First-principles data

When Lu11AgTa4O28 [P1] is calculated with r2SCANh, the enthalpy of formation is -3.45 eV atom⁻¹.

When CaCuGa6 [P4/mmm] is calculated with r2SCAN+rVV10, the elongation of the crystal's equilibrium form is 1.06, the degree of flatness of the equilibrium particle shape is 1, the relative area of the most exposed facet family in the Wulff construction is 34 %, the weighted surface energy of the Wulff shape is 1.01 J/m², the formation energy of a 5 nm nanoparticle is -0.173 eV atom⁻¹ and the particle sphericity from the Wulff construction is 0.96.

We ran HSE06 on ZnAgSeBr [Pca2_1] and found that its calculated minimum direct band gap is 2.43 eV and its calculated band gap with SOC is 2.31 eV.

When Ag15InSn7TcSe8S16 [P1] is calculated with r2SCAN+rVV10, the theoretical density is 5.30 g/cc, the energy above the convex hull of competing phases is 105 meV/atom and the cohesive energy is 3.43 eV atom⁻¹.